Computed values

| Compound | Symmetry | System | Theory | Result |
|---|---|---|---|---|
| VS | P-6m2 | - | WC | density of states within about 0.2 eV of the Fermi energy 0.763 states/eV per atom; mean Fermi speed 3.444 10⁵ m/s |
| HfZrIn | P4/nmm, #129 | -2.4% isotropic strain within the (110) plane | BEEF-vdW | density of states within about 0.2 eV of the Fermi energy 0.866 states/eV per atom; E_strain 19.87 meV/atom; average in-plane normal stress (+ tensile, − compressive) -5.915 GPa |
| MoV2N | P4/nmm, #129 | - | hybrid DFT (HSE06) | density of states within about 0.2 eV of the Fermi energy 0.381 states/eV per atom |
| HfCoCuSi2 | I-4m2, #119 | - | hybrid DFT (HSE06) | density of states within about 0.2 eV of the Fermi energy 0.451 states/eV per atom |
| Ti2S | P63/mmc, #194 | - | GFN1-xTB (tight binding) | density of states within about 0.2 eV of the Fermi energy 2.934 states/eV per atom |
| Sc2BiSe | R-3m, #166 | - | DFT (r2SCAN) | density of states within about 0.2 eV of the Fermi energy 0.516 states/eV per atom; mean Fermi speed 4.381 10⁵ m/s |
| InGaNAs | Pm, #6 | - | WC | density of states within about 0.2 eV of the Fermi energy 0.163 states/eV per atom |
| Ti5Mo | P-1, #2 | - | hybrid DFT (HSE06) | density of states within about 0.2 eV of the Fermi energy 0.738 states/eV per atom |
| BaZn | Pm-3m, #221 | - | BLYP | density of states within about 0.2 eV of the Fermi energy 0.707 states/eV per atom; mean Fermi speed 6.559 10⁵ m/s |
| V3Se | Pm-3n | on the lattice of Nb3Se | hybrid DFT (HSE06) | density of states within about 0.2 eV of the Fermi energy 0.745 states/eV per atom |
| Ta2Au2In | I4/mmm, #139 | at the lattice parameters of Ta2Rh2In | BEEF-vdW | density of states within about 0.2 eV of the Fermi energy 0.934 states/eV per atom |
| Nb4Mn | I4/m, #87 | +2% isotropic strain within the (001) plane | hybrid DFT (HSE06) | density of states within about 0.2 eV of the Fermi energy 0.705 states/eV per atom; E_strain 10.74 meV/atom; average in-plane normal stress (+ tensile, − compressive) 5.340 GPa |